Sr₃Ce₂UP₆ in C2/m
functional: r2SCAN+rVV10
states at the Fermi level: 0.89 per eV per atom

RhCuZn₃ in Cmcm
functional: r2SCAN meta-GGA
states at the Fermi level: 0.25 per eV per atom

Mg₈NiPt₂ in Immm
functional: r2SCAN meta-GGA
states at the Fermi level: 0.32 per eV per atom

NaYB₁₂ in Fm3̄m
functional: r2SCAN meta-GGA
states at the Fermi level: 0.042 per eV per atom

LaMn₂Si₂B in P4/mmm
functional: r2SCAN meta-GGA
states at the Fermi level: 0.30 per eV per atom

SrCaZn₂Ge₂ in P3̄m1
functional: r2SCAN meta-GGA
states at the Fermi level: 0.11 per eV per atom

La₂Pt₅Cu₅ in Pmmm
functional: r2SCAN meta-GGA
states at the Fermi level: 0.41 per eV per atom

Y₅RuRh₂ in Pbam
functional: r2SCAN meta-GGA
states at the Fermi level: 0.59 per eV per atom

RbCoMnSe₃ in P2₁/m
functional: r2SCAN meta-GGA
states at the Fermi level: 0.18 per eV per atom

CuAu4Si in P4/mmm
functional: r2SCAN meta-GGA
states at the Fermi level: 0.38 per eV per atom

CrFe14Co in Cmmm
functional: r2SCAN meta-GGA
states at the Fermi level: 0.50 per eV per atom

La6CoAu2N in P21/c
functional: r2SCAN meta-GGA
states at the Fermi level: 0.92 per eV per atom

Ca₄Zn₃Al in R3̄m
functional: r2SCAN meta-GGA
states at the Fermi level: 0.65 per eV per atom

CaScGa₃ in Cmcm
functional: r2SCAN meta-GGA
states at the Fermi level: 0.54 per eV per atom

Co₂Al₃Si in Fd3̄m
functional: r2SCAN meta-GGA
states at the Fermi level: 0.24 per eV per atom

SrPtAuIn₂ in P4/nmm
functional: r2SCAN meta-GGA
states at the Fermi level: 0.46 per eV per atom

titanium aluminide in Pnma
functional: r2SCAN meta-GGA
states at the Fermi level: 0.47 per eV per atom

Ag₂CrBr₆ in P1̄
functional: r2SCAN+U+rVV10
states at the Fermi level: 0.38 per eV per atom

Rb₃U₂PuS₆ in C2/m
functional: r2SCAN+rVV10
states at the Fermi level: 0.24 per eV per atom

BiPtTe in P3m1
functional: r2SCAN+rVV10
states at the Fermi level: 0.46 per eV per atom

Mg₅Zn₄Al₄ in I4/m
functional: r2SCAN meta-GGA
states at the Fermi level: 0.35 per eV per atom

Fe₁₂NiGe₃ in Pm3̄m
functional: r2SCAN meta-GGA
states at the Fermi level: 0.65 per eV per atom

Sc₃ZrRu₂ in P4/mmm
functional: r2SCAN meta-GGA
states at the Fermi level: 0.80 per eV per atom

Y₃Mg₃CuAgAu in P6̄
functional: r2SCAN meta-GGA
states at the Fermi level: 0.72 per eV per atom